{"compound": "FeNi4Zn", "space_group": "C2/m, No. 12", "method": "r²SCAN", "average Bader volume of Fe [Å^3]": 10.4, "average Bader volume of Ni [Å^3]": 11.3, "average Bader volume of Zn [Å^3]": 10.8}
{"compound": "RbAlF4", "space_group": "P4/mmm, No. 123", "method": "r²SCAN", "average Bader volume of Rb [Å^3]": 24.6, "average Bader volume of Al [Å^3]": 3.0, "average Bader volume of F [Å^3]": 14.1}
{"compound": "Sc2Zr3Zn2", "space_group": "R3m, No. 160", "method": "r²SCAN", "volume-specific absorption cross-section σ_abs/V of a small sphere in H₂O (400–700 nm) [μm²/μm³]": 13, "volume-specific absorption cross-section σ_abs/V of a small sphere in H₂O (700–1350 nm) [μm²/μm³]": 4.0}
{"compound": "HfZr3Sn2C2", "space_group": "P3m1", "method": "r²SCAN", "L*": 75, "redness (a*)": 0.00, "yellowness (b*)": -2, "chroma C*": 2}
{"compound": "LaMg7Ag5", "space_group": "Imm2, No. 44", "method": "r²SCAN", "R(450 nm) [%]": 59, "R(550 nm) [%]": 71, "R(633 nm) [%]": 74, "R(650 nm) [%]": 75}
{"compound": "C12H24Br2CaN6O7", "space_group": "C2, No. 5", "method": "r2SCAN+rVV10", "shear modulus of elasticity [GPa]": 6.3, "elastic modulus (E) [GPa]": 17.0, "ν": 0.34, "theoretical density [g/cm³]": 1.82, "B [GPa]": 16.9, "universal elastic anisotropy index": 1.3}
{"compound": "Sn2BiSb2", "space_group": "R-3m, No. 166", "method": "r2SCAN+rVV10", "interband ε_2 at 0.5 eV": 210, "interband ε_2 at 0.75 eV": 152, "interband ε_2 at 1 eV": 74, "interband ε_2 at 1.25 eV": 43, "interband ε_2 at 1.5 eV": 29, "interband ε_2 at 2 eV": 11}
{"compound": "Y3In", "space_group": "P6_3/mmc, No. 194", "method": "r²SCAN", "Y 4d orbital occupancy per atom": 2.0, "band center ε_4d − E_F of occupied Y states [eV]": -1.19, "In 5s orbital occupancy per atom": 1.2, "band center ε_5s − E_F of occupied In states [eV]": -5.67, "In 5p orbital occupancy per atom": 2.6, "band center ε_5p − E_F of occupied In states [eV]": -1.67}
{"compound": "Rb4BeO3", "space_group": "P-1, No. 2", "method": "r2SCAN shifted to the HSE06 gap", "refractive index n (λ → ∞)": 1.71, "ε_∞": 2.92, "refractive index at a wavelength of 589 nm": 1.75, "birefringence in the long-wavelength limit": 0.032, "birefringence Δn at 589 nm": 0.042, "constringence": 25}
{"compound": "MgZrGe", "space_group": "Pnma, No. 62", "method": "r²SCAN", "average interband contribution to Im(ε) in the 800–2500 nm range": 29}
{"compound": "La5Cu4P4O4Cl2", "space_group": "I4/mmm, No. 139", "method": "r²SCAN", "interband ε_2 at 0.5 eV": 8.2, "interband ε_2 at 0.75 eV": 2.1, "interband ε_2 at 1 eV": 3.7, "interband ε_2 at 1.25 eV": 6.3, "interband ε_2 at 1.5 eV": 3.9, "interband ε_2 at 2 eV": 2.6}
{"compound": "Au8ZnSn2", "space_group": "C2/m, No. 12", "method": "r²SCAN", "DOS at E_F [per eV per atom]": 0.29}
{"compound": "K4FeO4", "space_group": "P-1, No. 2", "method": "r2SCAN+U", "mean Fe spin magnetic moment including the spin polarization it induces [Bohr magnetons]": 4}
{"compound": "BaScIrO6", "space_group": "P312, No. 149", "method": "HSE06", "size of the largest magnetic moment inside any iridium atomic sphere [Bohr magnetons]": 0.77, "size of the largest magnetic moment inside any oxygen atomic sphere [Bohr magnetons]": 0.21}
{"compound": "ScWFe4", "space_group": "F-43m", "method": "r²SCAN", "B_0 [GPa]": 163}
{"compound": "Hf3RuN", "space_group": "Cmcm, No. 63", "method": "r²SCAN", "mean atomic volume [Å³/atom]": 16.2}
{"compound": "MnPdAs", "space_group": "P-62m, No. 189", "method": "r²SCAN", "average Bader volume of Mn [Å^3]": 12.1, "average Bader volume of Pd [Å^3]": 17.5, "average Bader volume of As [Å^3]": 18.8}
{"compound": "Ba4CePd3O12", "space_group": "C2/m, No. 12", "method": "r²SCAN", "minimum palladium–oxygen bond distance d_min [Å]": 1.97, "minimum cerium–oxygen bond distance d_min [Å]": 2.19, "minimum barium–oxygen bond distance d_min [Å]": 2.77}
{"compound": "ErAc2ScO6", "space_group": "P2_1/c, No. 14", "method": "HSE06", "remark": "4f levels left out", "calculated minimum direct band gap [eV]": 6.12, "calculated band gap including spin-orbit coupling [eV]": 6.06, "calculated min. direct gap (incl. SOC) [eV]": 6.06}
{"compound": "YMg10Ag2", "space_group": "Fmmm", "method": "r²SCAN", "elastic constant C44 [GPa]": 41.2, "elastic constant C55 [GPa]": 23.0, "elastic constant C66 [GPa]": 28.8}
{"compound": "TiF4", "space_group": "C2/c, No. 15", "method": "r2SCAN+rVV10", "mean atomic volume [Å³/atom]": 12.9}
{"compound": "PaPu2ZrN4", "space_group": "P2/m, No. 10", "method": "r²SCAN", "mean atomic volume [Å³/atom]": 14.4}
{"compound": "LaGaSb2", "space_group": "P6/mmm, No. 191", "method": "r2SCAN+rVV10", "average net Bader charge per La atom [e]": 1.51, "average net Bader charge per Ga atom [e]": -0.01, "average net Bader charge per Sb atom [e]": -0.75}
{"compound": "Nd5Zr3Ni16As12", "space_group": "P-62m, No. 189", "method": "r²SCAN", "average net Bader charge per Nd atom [e]": 1.57, "average net Bader charge per Zr atom [e]": 1.64, "average net Bader charge per Ni atom [e]": -0.16, "average net Bader charge per As atom [e]": -0.85}